DFT results

formula	space group	case	theory	remark	result
w-Al₀.₇₅Sc₀.₂₅N:La with La at 8.33% of cation sites	-	(0001) film, equibiaxial strain +1%, one SQS realization (Al₃₂Sc₁₂La₄N₄₈), single polarization domain	r2SCAN+rVV10	not checked against measurements	elastic constant C11 261 GPa; elastic constant C12 133 GPa; elastic constant C13 117 GPa; elastic constant C33 218 GPa; elastic constant C44 88 GPa
CaAuGa	Pnma	r2SCAN structure, axes b < a < c	LAK + Boltzmann transport with a constant mean free path	not checked against measurements	[ρ(B) − ρ(0)]/ρ(0) (orbital, B ⊥ J, mean of three axes, Bλ = 100 T nm) 2.6 %; [ρ(B) − ρ(0)]/ρ(0) (orbital, B ⊥ J, mean of three axes, Bλ = 1000 T nm) 48 %; longitudinal orbital MR (three-axis average, field × mean free path = 100 T nm) 1.2 %; longitudinal orbital MR (three-axis average, field × mean free path = 1000 T nm) 21 %
gas-phase dissociation SiCl3(OSiMe3)⁻ → SiCl2(OSiMe3) + Cl⁻	-	-	ωB97M-V//ωB97X-D3(BJ)	not checked against measurements	dissociation energy at 0 K 1.65 eV
unsupported 6-cation-layer (100) slab cleaved from ferroelectric o-ZrO₂ (Pca21)	-	polar axis c, 1×2 cell, bare, doped with 1 Si for Zr per 51 Å² cell, dopants in the middle layers	r2SCAN+rVV10	not checked against measurements; includes the doped film's leaving its phase	silicon doping energy ΔE for film + SiO2 (α-cristobalite) → doped film + ZrO₂ (monoclinic) 0.092 eV per Si; absolute change in vacuum-level offset upon doping 0.03 eV
reaction CoO(OH)(g) + e⁻ → CoO⁺(g) + OH(g) + 2e⁻	-	-	CCSD(T)//ωB97X-D3(BJ)	not checked against measurements; some of this molecule's thresholds have a large triples correction	thermodynamic energy threshold E_thr at 0 K 12.66 eV
Si(100)-(2×1) with two H per dimer, one on each dimer atom	-	reaction Si-H* + HfCpCl3 → Si-HfCl3* + CpH (HfCpCl3 = trichloro(cyclopentadienyl)hafnium), cell footprint 1.18 nm², gas pressure set to 10 Pa	transition-state theory on rev-vdW-DF2//r2SCAN+rVV10	this method missed its lab check on sticking probabilities; the saddle may be that of another motion; with estimated vibrations	log10 of the site-normalised net rate (s⁻¹) at 150 °C, parallel reactions not considered -20.1; log10 of the site-normalised net rate (s⁻¹) at 250 °C, parallel reactions not considered -16.6; log10 of the site-normalised net rate (s⁻¹) at 350 °C, parallel reactions not considered -14.2; log10 of the site-normalised net rate (s⁻¹) at 450 °C, parallel reactions not considered -12.4
beta-Si3N4	P63/m	Ir on Si's site, in its lowest form at each charge	DD-r2SCAN	the spin is unsure; the supercell may bias an open shell's anisotropy; not checked against measurements	lowest principal value of the elastic dipole tensor for q = -1, EF = E_VBM (positive = expansive) 1.9 eV; second-largest principal value of the elastic dipole tensor Pij at q = -1 with the Fermi level at the valence band edge (positive sign for expansion) 19.5 eV; largest principal value of the elastic dipole tensor in charge state -1 with the Fermi level at the VBM (positive for lattice expansion) 23.4 eV
the gas-phase dissociative ionization e⁻ + MgBr2 → MgBr⁺ + Br + 2 e⁻	-	-	CCSD(T)//ωB97X-D3(BJ)	not checked against measurements	thermodynamic energy threshold E_thr at 0 K 11.71 eV
C + Ru system (two neutral atoms in free space)	-	lowest potential curve found, separated-atom asymptote set to zero	scalar-relativistic r2SCAN	not checked against measurements	V(r = 1 Å) 25.28 eV; V(r = 1.1 Å) 10.75 eV; V(r = 1.2 Å) 2.466 eV; V(r = 1.3 Å) -2.195 eV; V(r = 1.4 Å) -4.663 eV
HfCl₃ on Hf/N-terminated HfN(100)	-	-	detailed balance with unit sticking on optB88-vdW//rev-vdW-DF2	the same calculation in rev-vdW-DF2 missed its lab check on binding energies	log10 of the desorption rate constant in s⁻¹ at 200 °C -25.3; log10 of the desorption rate constant in s⁻¹ at 300 °C -17.7; log10 of the desorption rate constant in s⁻¹ at 400 °C -12.5
gaseous La(iPr-fmd)	-	name: (N,N'-diisopropylformamidinato)lanthanum	ωB97M-V//ωB97X-D3(BJ)	not checked against measurements; a ground state's spin is unsure	first vertical ionization energy 4.61 eV; adiabatic ionisation energy to the rearranged cation 4.60 eV; EA (vertical) 0.04 eV; electron affinity (adiabatic) 0.19 eV
Mo(110), with half a layer of O in threefold hollows (2×1)	-	surface Mo atom (bonded to 2 O and 10 Mo, and to O and C of the adsorbate; 1.1 Å below the adsorbate-free surface's top heavy atom) beside reacted tricarbonyl(2,3-dimethylbutadiene)ruthenium (split into C8H10O2Ru (on Mo and O) and CO (on Mo)), coverage 0.89 per nm²	r2SCAN on r2SCAN+rVV10 geometries	other products may be lower	ground-state QTAIM charge of Mo 0.81 e; atoms-in-molecules (AIM) charge on Mo with the core vacancy present and its charge counted 0.35 e
w-GaN:Sc with Sc at 8.33% of cation sites	-	(0001) film, in-plane biaxial strain 0%, a single quasi-random Ga₄₄Sc₄N₄₈ configuration	DFT-LDA	not checked against measurements	ε⊥^S (static, E ⊥ c) 10.04; static dielectric tensor component ε33 at fixed strain 11.29
CH2NCH adsorbed on Mo/N-terminated β-Mo2N(001)	-	-	rev-vdW-DF2	the program warned about an electronic state	total net Bader charge summed over the adsorbate atoms -1.09 e; adsorption-induced work function change at a coverage of one adsorbate per 1.08 nm² -0.07 eV; highest harmonic vibrational frequency of the adsorbate 3088 1/cm
fragmentation of adsorbed SiBr₃CH₃ into SiBr₃ and CH₃ adspecies on Si-terminated NbSi₂(101̄2)	-	-	rev-vdW-DF2	not checked against measurements	reaction energy for separately adsorbed reactants and products -0.83 eV
α-aluminium oxide	R3̄c	calcium interstitial (Caᵢ), at the energy minimum of the migration path	DFT (PBEsol)	not checked against measurements	relaxation volume ΔV_rel of the +2 charge state, Fermi energy at the valence band edge 22.5 Å³; ΔV_rel (q = +2, EF = EC) 38.9 Å³